| compound | case | functional | remark | Pt-Cl distance at the transition state (a bond that the reaction forms) [Å] | Pt-Cl distance at the transition state (a bond that the reaction breaks, shorter of two) [Å] | Pt-Cl distance at the transition state (a bond that the reaction breaks, longer of two) [Å] | lower bound on the transition state's imaginary frequency [cm-1] |
|---|---|---|---|---|---|---|---|
| Pt(111) with 5.6×10¹⁴ cm⁻² Cl adsorbed on the terrace | etch step *PtCl + *Cl → PtCl2(g) (the Pt is an adatom, and takes Cl from the terrace), 1.07 nm² surface cell | r2SCAN+rVV10 | its electronic state is in doubt; the saddle may be that of another motion | 3.44 | 2.31 | 2.84 | 68 |